First-principles data

We ran ωB97X-D3(BJ) on gaseous TaH3⁺ (doublet, cation of: tantalum trihydride) and found that its stockholder (Hirshfeld) charge on Ta is 1.14 e, its charge on each hydrogen atom by Hirshfeld partitioning is -0.05 e, its Hirshfeld spin population on the Ta atom is 0.99 and its Hirshfeld spin population per H atom is 0.00.

We ran LDA on wurtzite Al0.75Sc0.25N with substitutional Zn on 12.5% of cations, charge-compensated by N vacancies on 4.17% of the N sublattice (unstressed single-domain crystal, disorder represented by a single Al30Sc12Zn6N46 quasirandom cell) (remark: the same calculation in r2SCAN+rVV10 missed its lab check) and found that its d33 is 28.0 pm/V, its d31 is -9.5 pm/V, its d15 is -2.9 pm/V and its substrate-clamped piezoelectric response d33,f along c is 15.36 pm/V.

We ran r2SCAN+rVV10//rev-vdW-DF2 on the reaction CHCHCHCHCHO* + O* → CCHCHCHCHO* + OH* on Ni(111) (remark: the same calculation in rev-vdW-DF2 missed its lab check) and found that its transition-state energy relative to the separately adsorbed reactants is 1.29 eV.

When [Mn(OH)4(H2O)2]- (solvent: water) (octahedral, S = 2) is calculated with B3LYP-D4/C-PCM with 12 explicit outer waters, the mean Mn–O(hydroxido) bond length is 1.921 Å, the mean manganese–oxygen distance for inner-sphere water ligands is 2.450 Å, the mean number of hydrogen bonds accepted from the solute by outer-shell water molecules is 6.5 and the mean number of hydrogen bonds donated to the solute by outer-shell water molecules is 9.5.